{"formula": "Bi2Mg2Ba(101) surface", "sg": "No. 139", "case": "17.6 Å film", "xc": "DFT-PBEsol", "ionization energy [eV]": 4.2}
{"formula": "WNb2Si3C6", "sg": "No. 156", "case": "substitutional As on the C site (As_C) (site 1 of 6), 1 in 24", "xc": "r²SCAN+SOC", "density of states within about 0.4 eV of the Fermi level [states/eV per atom]": 0.272}
{"formula": "TiMnO4", "sg": "P2/c", "case": "(001) surface, 4.9 Å film", "xc": "PBEsol+DMFT", "remark": "not the ground state", "largest lasting moment of a d shell in the paramagnet [μB]": 2.883, "largest instantaneous moment of a d shell [μB]": 3.100}
{"formula": "Bi2VZr3Hf3", "sg": "No. 157", "case": "neutral antisite Zr on the Bi sublattice (Zr_Bi), 27-atom cell", "xc": "DFT-PBEsol", "remark": "doubtful: the average over energy may be far from the value at the Fermi level itself, and can even change the other way", "density of states within about 0.4 eV of the Fermi level [states/eV per atom]": 0.927}
{"formula": "Pb2In2KCs", "sg": "No. 99", "case": "substitutional Sr on the K site (Sr_K), 1 in 4", "xc": "HLE17", "remark": "doubtful", "density of states within about 0.4 eV of the Fermi level [states/eV per atom]": 0.240}
{"formula": "Ca4Mn5CuNi2As8", "sg": "Fmm2", "xc": "DFT-PBEsol", "density of states within about 0.4 eV of the Fermi level [states/eV per atom]": 0.759, "spin polarisation near the Fermi level [%]": -38.42, "largest spin moment on one atom [μB]": 3.171, "energy of mixing from Ca2Cu3NiAs4 and Ca2Mn3NiAs4 in the P-4m2 structure [meV/atom]": -13.35}
{"formula": "SnGe13", "sg": "P1", "xc": "DFT-r2SCAN", "density of states within about 0.4 eV of the Fermi level [states/eV per atom]": 0.025}
{"formula": "TiTaIr2Co4", "sg": "P4mm", "xc": "DFT-PBEsol", "density of states within about 0.4 eV of the Fermi level [states/eV per atom]": 1.027}
{"formula": "SnNi6Te2(100) surface", "sg": "No. 107", "case": "7.5 Å film", "xc": "DFT-PBEsol", "density of states within about 0.2 eV of the Fermi level [states/eV per atom]": 0.825}
{"formula": "tetragonal HfSrO3", "case": "substitutional Zr on the Hf site (Zr_Hf), 1 in 8", "xc": "DFT-HSE06", "remark": "doubtful: it includes the strain energy of another functional's geometry", "substitution energy [eV]": 0.2}
{"formula": "lithium niobate-type TiMgO3(11-20) surface", "case": "5.1 Å film", "xc": "DFT-r2SCAN", "surface energy [J/m2]": 1.4}
{"formula": "V2MgO6", "sg": "No. 12", "case": "substitutional Br on the O site (Br_O) (2-fold site), 1 in 36", "xc": "HISS", "remark": "doubtful: this method may have relaxed the cell to another structure than the given one", "calculated widest gap near the Fermi level [eV]": 3.605, "calculated gap between filled and empty levels [eV]": 3.605}